PrRu4P12 (space group Im-3); PBEsol+SOC; mean density of states in a window of roughly ±0.4 eV centred on EF 0.504 states/eV per atom; largest local spin magnetic moment μ_spin 1.737 μB; largest single-atom μ_orb (magnitude) 1.446 μB
orthorhombic platinum monosilicide (space group Pnma, orthorhombic); HISS; mean density of states in a window of roughly ±0.4 eV centred on EF 0.176 states/eV per atom
Al2CuPd6 (space group Fmmm, orthorhombic), (0 0 1)-oriented surface, 12.1 Å slab; PBEsol; mean density of states in a window of roughly ±0.2 eV centred on EF 0.295 states/eV per atom
IrNi3Sn4Sr2 (space group P-4m2, tetragonal); r2SCAN; a 4.453 Å; cell length c 10.61 Å
CuOSSc (space group R-3m, rhombohedral), (11-20)-oriented surface, 9.0 Å slab; r2SCAN+rVV10; surface formation energy 1.1 J/m2
scheelite-type LuVO4 (space group I41/a), (101) surface, 4.5 Å film; HSE06; calculated band gap Eg 5.2 eV; vs experimental value: bulk LuVO4 (I41/amd): band gap = 3.8 eV (single crystal)
Ca2LaAu2 (space group P4/mbm), (100) surface, 11.8 Å film; PBEsol (remark: doubtful); mean density of states in a window of roughly ±0.2 eV centred on EF 0.773 states/eV per atom
Sr2Pt2Al3 (space group C2/m), (100) surface, 4.9 Å film; HSE06 (remark: doubtful); mean density of states in a window of roughly ±0.2 eV centred on EF 0.477 states/eV per atom